DFT results

Within r2SCAN+rVV10, the band of the scissor of SiH2 bonded to Cl and O (mixed with the wag of SiH2 bonded to Cl and O; one mode per cell) at the reacting site after the step O-H* + SiH2Cl2 → O-SiH2Cl* + HCl on hydroxylated α-Al2O3(0001), with 15.3 bridging OH per nm² (1.4 nm² cell) (remark: not checked against measurements; the product may have lower forms) is found to have an out-of-plane IR intensity per cell of 75 km/mol.
Within PBE0-D3(BJ)//ωB97X-D3(BJ), the gas-phase dissociative electron attachment e⁻ + MoH2F2 → MoHF2⁻ + H (remark: not checked against measurements; a ground state's spin is unsure) is found to have a reaction threshold energy from thermochemistry at 0 K of 1.17 eV.
CH3C(C)(CH3)NH2 adsorbed on Co(0001) was studied in optB88-vdW//rev-vdW-DF2 (remark: the same calculation in rev-vdW-DF2 missed its lab check), where its formation energy w.r.t. CH4(g) + NH3(g) + H2(g) equals 2.69 eV.
a missing Si atom near the interface of SiO2 with Si(001) (model 3) (8.8 Å into the Si from interface 2, at a site bonded to 4 Si) was studied in HISS (remark: one site in one model; one charge is only metastable; the same calculation in HSE06 missed its lab check), where its ε(+2/+1) − E_VBM, Si equals -0.09 eV.
the gas-phase dissociation nBuNH2 → CH3CH2CH2CHNH2 + H (parent molecule: butylamine) was studied in CCSD(T)//ωB97X-D3(BJ) (remark: not checked against measurements), where its bond dissociation energy at 0 K equals 3.92 eV.
gaseous TiF4(OMe2)⁺ (doublet, in loosely held pieces, cation of: (dimethyl ether)tetrafluorotitanium) was studied in ωB97X-D3(BJ), where its Hirshfeld atomic charge of Ti equals 0.87 e, its minimum Hirshfeld atomic charge q(F) equals -0.23 e, its most positive fluorine Hirshfeld atomic charge equals -0.18 e, its Hirshfeld spin population on the Ti atom equals 0.00 and its spin population (Hirshfeld) of each fluorine atom equals 0.00.
An O atom (bonded to 3 In and 1 Zn at 1.95 to 2.25 Å) in amorphous multicomponent oxide with In, Ga and Zn cations in a mole ratio of 3:1:2 (no defects, quench #2) was studied in HSE06 on r2SCAN geometries (remark: such values missed their lab check; a learned potential made the glass), where its ¹⁷O quadrupole coupling constant (C_Q) equals -1.91 MHz.
Within HISS, F_i in a-In-Ga-Zn-O (In:Ga:Zn = 10:1:1) (averaged across sites, EF at the CBM, relative to half the F2 energy) (remark: a learned potential made the glass; not checked against measurements) is found to have an E_form, charge state -1 of -3.46 eV.
Within r2SCAN+rVV10, an iridium adatom on silver (111) (remark: this method missed its lab check on metal adatoms) is found to have an atomic adsorption energy with respect to the isolated atom (negative means binding) of -3.283 eV.
the selenium–silver neutral-atom pair in isolation (lowest-energy state found, separate α and β spatial orbitals) was studied in scalar-relativistic ωB97M-V (remark: unlike r2SCAN's), where its net number of unpaired electrons at 0.35 Å equals 3.
Within r2SCAN, ruthenium on the tungsten sublattice at the γus configuration for (110) slip by 1/2[1-11] in wolfram (space group Im-3m, #229) is found to have a net atomic charge of Ru from Bader analysis, site nearest the fault plane of -0.75 e, a dNN(Ru), site closest to fault plane of 2.649 angstrom, a net atomic charge of Ru from Bader analysis, far from the fault of -0.75 e, a Ru nearest-neighbour distance far from the fault plane of 2.753 angstrom and a relaxation volume far from the fault of -1.9 Å³.
gas-phase ligand exchange between TiI4 and TiCl4 to form TiClI3 and TiCl3I was studied in ωB97X-D3(BJ), where its length of the new titanium–chlorine bond in the first reaction product equals 2.15 angstrom, its Mayer bond order (MBO) of the newly formed Ti–Cl bond in the first product equals 1.23, its Hirshfeld atomic charge of titanium in product 1 equals 0.23 e, its length of the new titanium–iodine bond in the second reaction product equals 2.50 angstrom, its Mayer's bond order for the new titanium-iodine bond in the second-listed product equals 1.30 and its Hirshfeld charge of the titanium atom in the second product equals 0.36 e.
the gas-phase dissociative ionization e⁻ + RhCl → Rh + Cl⁺ + 2 e⁻ was studied in PBE0-D3(BJ)//ωB97X-D3(BJ) (remark: not checked against measurements; a ground state's spin is unsure; an atom's spin-orbit lowering may be too small), where its reaction threshold energy from thermochemistry at 0 K equals 16.49 eV.
The reaction Al-O-H* + Hf(NMe2)4 → Al-O-Hf(NMe2)3* + HNMe2 (next cycle's ligand exchange; following O-H* + AlMe3 → O-AlMe2* + CH4 and then O-AlMe2* + H2O → O-AlMe(OH)* + CH4 and then O-AlMe(OH)* + H2O → O-Al(OH)2* + CH4; the grafted Al is bonded to one O and one OH of the surface) on hydroxylated α-cristobalite SiO2(101) with 4.9 single silanols per nm² (cell cross-section 1.63 nm² parallel to the surface) was studied in RPBE//r2SCAN+rVV10 (remark: not checked against measurements; other bonds change too), where its net reaction energy including product desorption, from separated reactants to separated products equals -0.19 eV, its reaction energy ΔE, separated reactants → adsorbed products (before desorption) equals -0.66 eV and its desorption energy of the volatile product equals 0.47 eV.
Within rev-vdW-DF2, acetylacetone (enol) adsorbed on bare CoSi2(111), ending in a Si-Co-Si trilayer (undissociated, 0.91 molecules/nm²) (remark: not checked against measurements) is found to have an adsorption energy, negative when adsorption is favourable of -0.94 eV.
electron-impact ion-pair formation from gas-phase Si(CF3)F2 giving Si(CF3)F⁺ and F⁻ was studied in PBE0-D3(BJ)//ωB97X-D3(BJ) (remark: not checked against measurements), where its reaction threshold energy from thermochemistry at 0 K equals 11.35 eV.